Simulation summary

When a sheet of TiSn2S3Se3 is calculated with r²SCAN (remark: doubtful: the cell and its end members may not have kept one structure), the mixing enthalpy ΔH_mix with respect to TiSSe and SnSSe in the same 2D structure is 57.43 meV/atom.